Calculated properties

Within r2SCAN meta-GGA, Sc3Ni2ZnAl3 (P-62m) is found to have a mass per unit volume of 4.52 g/cm3, an E_compound − E_competing phases of 58 meV per atom, a cohesive energy Ec of 4.29 eV per atom and an electronic density of states at the Fermi level N(EF) of 0.39 per eV per atom.

MnV2O5 (P-1) was studied in r2SCAN+U, where its mass per unit volume equals 4.69 g/cm3 and its E_compound − E_competing phases equals 25 meV per atom.

BiFe2O5Tl (P4/mmm) was studied in r2SCAN+rVV10, where its mass per unit volume equals 8.57 g/cm3 and its cohesive energy Ec equals 4.63 eV per atom.

Within r2SCAN meta-GGA, IMnNaO6 (P312) is found to have a mass per unit volume of 4.47 g/cm3, an E_compound − E_competing phases of -17 meV per atom and a cohesive energy Ec of 3.73 eV per atom.

Within DFT (PBE), RbAlO2 (Fd-3m) is found to have a mass per unit volume of 3.59 g/cm3, an E_compound − E_competing phases of 17 meV per atom and a cohesive energy Ec of 5.10 eV per atom.

Mg2O3V (P-3m1) was studied in r2SCAN meta-GGA, where its mass per unit volume equals 4.30 g/cm3, its E_compound − E_competing phases equals 18 meV per atom and its cohesive energy Ec equals 5.48 eV per atom.

BiO6OsTi (P312) was studied in r2SCAN meta-GGA, where its mass per unit volume equals 7.84 g/cm3 and its cohesive energy Ec equals 5.48 eV per atom.

CrO6P2 (C2/c) was studied in r2SCAN+U, where its mass per unit volume equals 3.02 g/cm3 and its E_compound − E_competing phases equals 51 meV per atom.

Within r2SCAN+U, F4Na2Ni (P21/c) is found to have a mass per unit volume of 3.44 g/cm3.

silver oxide (Ag2O) (Immm) was studied in DFT (PBE), where its mass per unit volume equals 8.41 g/cm3, its E_compound − E_competing phases equals 70 meV per atom, its cohesive energy Ec equals 2.75 eV per atom and its electronic density of states at the Fermi level N(EF) equals 0.26 per eV per atom. When Ag2O (Pn-3m) is measured, the cohesive energy is 849.32 kJ/mol (298 K). When Ag2O (cubic, Pn-3m) is measured, the density is 7.14 g/cm³ (289.65 K).

Within r2SCAN meta-GGA, TlBa2BiO6 (R-3) is found to have a mass per unit volume of 8.20 g/cm3 and a cohesive energy Ec of 4.41 eV per atom.

ε-tetramanganese nitride was studied in DFT (PBE), where its mass per unit volume equals 7.32 g/cm3, its E_compound − E_competing phases equals 11 meV per atom, its cohesive energy Ec equals 4.34 eV per atom and its electronic density of states at the Fermi level N(EF) equals 0.58 per eV per atom. In experiments on it, the density is 6.76 g/cm³ (X-ray).

Within DFT (PBE), Nd2O3 (P-3m1) (no spin) is found to have a mass per unit volume of 7.09 g/cm3. As measured, Nd2O3 (P-3m1) has a density of 7.24 g/cm³.

Within r2SCAN meta-GGA, AsFeMg (Pnma) is found to have a mass per unit volume of 5.33 g/cm3, a cohesive energy Ec of 3.43 eV per atom and an electronic density of states at the Fermi level N(EF) of 0.387 per eV per atom.

calcium superoxide (Ca(O2)2) (I4/mcm) was studied in r2SCAN meta-GGA, where its mass per unit volume equals 2.68 g/cm3, its E_compound − E_competing phases equals 107 meV per atom and its cohesive energy Ec equals 3.89 eV per atom.

Within r2SCAN meta-GGA, HfNi2B2C (I4/mmm) is found to have a mass per unit volume of 9.17 g/cm3, an E_compound − E_competing phases of 156 meV per atom, a cohesive energy Ec of 6.38 eV per atom and an electronic density of states at the Fermi level N(EF) of 0.66 per eV per atom.